Computed values

DFT-PBEsol gives SnHg3Se2Te2 (space group C2/m) a mean distance from the Hg site to its 6 nearest neighbours of 2.950 Å.